With r2SCAN-D4/SMD//B3LYP-D4, we obtain for neutral hydrolysis of the Zr–N bond of Zr(OH)$_3$-NHZr(OH)$_3$ (a model cluster for the oxidized zirconium nitride surface) in water (neat H₂O, hydrolytic route, 3 added explicit H₂O) (remark: this method missed its lab check; the change with temperature is unreliable; rough, as its top isn't a saddle; the metal has fewer neighbors than in many solids, so may react far more easily than its film; the metal may hold too few waters; ωB97M-V's barriers on metals are below measured ones; forms with a further bridge, which can be much lower, were left out) a log10 of the Eyring rate per bond in s⁻¹ (80 °C, in pure water) of 5.9 and a log10 of the Eyring rate per bond in s⁻¹ (160 °C, in pure water) of 7.0.
With ωB97M-V/C-PCM//B3LYP-D4, we obtain for the aqueous cleavage of the Si-Si bond of SiH(OSiH3)(SiH3)-SiH3 (a cluster model of silicon's native oxide) by OH⁻ with N(CH3)4⁺ (3 further explicit waters, etchant at 1 mol/L, its parts already together, associative path) (remark: this method missed its lab check; the change with temperature is unreliable; rough, as its top isn't a saddle) a log10 of the Eyring rate per bond in s⁻¹ (80 °C, 1 mol/L of preassociated etchant) of 6.9.